Computed values

| Crystal | Case | Method | d_min(H_ads···Ga_surf), nonbonded [angstrom] | Largest adsorption-induced change in C-H bond length [angstrom] | Largest adsorption-induced change in C-C bond length [angstrom] |
|---|---|---|---|---|---|
| adsorbed C2H6 on clean GaN(10-10) | associative (non-dissociative) adsorption at 1.01 nm⁻² | r2SCAN+rVV10 | 2.25 | 0.014 | 0.001 |